## NiAl in Pm-3m, dissolved Os, rich limits set by the pure elements or spontaneous vacancies, ignoring other compounds
optB86b-vdW on r²SCAN geometries results
remark: the same calculation in r2SCAN missed its lab check; this route is in doubt
equilibrium activation energy for diffusion by the Al vacancy mechanism, relative to its most stable site (Ni-rich limit): 3.03 eV
equilibrium Ea for Al-vacancy-assisted diffusion from the ground-state site, Al-rich: 6.22 eV

## tetragonal niobium trialuminide (NbAl3) in I4/mmm, Os solute, rich limits from the elemental reference phases or the onset of spontaneous vacancy formation, neglecting secondary compound phases
optB86b-vdW on r²SCAN geometries results
remark: the same calculation in r2SCAN missed its lab check
equilibrium activation energy for diffusion by the Al vacancy mechanism, relative to its most stable site (Nb-rich limit): 2.71 eV
equilibrium Ea for Al-vacancy-assisted diffusion from the ground-state site, Al-rich: 5.18 eV

## cubic scandium trialuminide (Al3Sc) in Pm-3m, Sb solute, rich limits from the elemental reference phases or the onset of spontaneous vacancy formation, neglecting secondary compound phases
PBEsol on r²SCAN geometries results
remark: the same calculation in r2SCAN missed its lab check
equilibrium Ea for Al-vacancy-assisted diffusion from the ground-state site, Al-rich: 2.25 eV
equilibrium activation energy for diffusion by the Al vacancy mechanism, relative to its most stable site (Sc-rich limit): 1.62 eV

## cubic rhodium aluminide (RhAl) in Pm-3m, Ca solute, rich limits from the elemental reference phases or the onset of spontaneous vacancy formation, neglecting secondary compound phases
optB86b-vdW on r²SCAN geometries results
remark: the same calculation in r2SCAN missed its lab check; this route is in doubt
equilibrium activation energy for diffusion by the Al vacancy mechanism, relative to its most stable site (Rh-rich limit): 1.89 eV
equilibrium Ea for Al-vacancy-assisted diffusion from the ground-state site, Al-rich: 3.62 eV

## cubic platinum dialuminide (PtAl2) in Fm-3m, Si solute, rich limits from the elemental reference phases or the onset of spontaneous vacancy formation, neglecting secondary compound phases
RPBE on r²SCAN geometries results
remark: the same calculation in r2SCAN missed its lab check
equilibrium activation energy for diffusion by the Al vacancy mechanism, relative to its most stable site (Pt-rich limit): 2.02 eV
equilibrium Ea for Al-vacancy-assisted diffusion from the ground-state site, Al-rich: 4.46 eV